Within GAM, Ta-site Li (Li_Ta) in KTO (KTaO₃) (Pm-3m, No. 221) (1 in 8) is found to have a substitution energy of 10.69 eV.

Te-site S (S_Te) (next to 3 In) in GaIn₃TeSe₃ (Cm, No. 8) (1 in 6) was studied in r2SCAN+D3(BJ)-ATM (remark: doubtful: it includes the strain energy of another functional's geometry), where its substitution energy equals -0.93 eV.